Calculations on GeH4/r-TiO2(110) (clean) (associative (non-dissociative) adsorption at 0.87 nm⁻²) with r²SCAN+rVV10 (remark: at best metastable, as a reacted form is lower in r2SCAN+rVV10) yield a shortest H_ads–Ti_surf bond distance of 2.41 Å and a largest change in Ge-H bond length on adsorption of 0.018 Å.